Y4CdCl12 in C2/m; r2SCAN+rVV10; calculated Kane energy of the transition across the least direct gap: 0.04 eV